Simulation summary

isolated neutral Ca–Pb atom pair, lowest electronic state found, relative to the separate atoms by scalar-relativistic ωB97M-V (remark: not checked against measurements; lacks spin-orbit coupling, which matters here) => potential energy of interaction with the atoms 1 Å apart 193.9 eV, potential energy of interaction with the atoms 1.1 Å apart 131.2 eV, potential energy of interaction with the atoms 1.2 Å apart 90.05 eV, potential energy of interaction with the atoms 1.3 Å apart 62.30 eV, potential energy of interaction with the atoms 1.4 Å apart 43.25 eV, potential energy of interaction with the atoms 1.5 Å apart 30.10 eV
a-AlN, reaction Al-N + HF → Al-F + H-N of one molecule with one Al-N bond, lowest found in a search over such bonds by r2SCAN on r2SCAN+rVV10 geometries (remark: the same calculation in r2SCAN+rVV10 missed its lab check on reaction energies; a learned potential made the glass; the search is unsure in glasses with a metal; the attacked bond doesn't fully break) => reaction energy ΔE referenced to the isolated molecule and the bare glass, negative if favorable -2.58 eV
reaction Ti(cyclo[CCHCHCHCHCH])* → Ti* + cyclo[CCHCHCHCHCH]* on Si-terminated TiSi(210) (axes b < c < a) by rev-vdW-DF2 => transition-state Ti–C bond length for the bond being broken 3.07 Å, magnitude of the TS imaginary frequency with the slab atoms held fixed 56 1/cm, net Bader charge of the adsorbate at the transition state -0.25 e, ΔE_ZPE‡ for the forward reaction 0.01 eV
HfO2:Cd (Pca2₁, 6.25% cation-site substitution, 3.12% of O sites vacant for charge balance), stress-free, one quasi-random Hf30Cd2O62 cell by DFT (LDA) => average clamped static dielectric constant 20.7, εaa(0) at fixed strain, a being the long axis 19.0, ε22^S (static) 21.9, clamped static relative permittivity along the polar axis c 21.3